HfTi$_{3}$N$_{4}$ [Cmmm, orthorhombic] ([100], [010] shear strain component = +0.75%) was studied in DFT (LDA), where its mean density of states in a window of roughly ±0.2 eV centred on E$_{F}$ equals 0.390 states/eV per atom, its elastic strain energy equals 0.276 meV atom⁻¹ and its σ$_{shear}$ equals 1.215 GPa.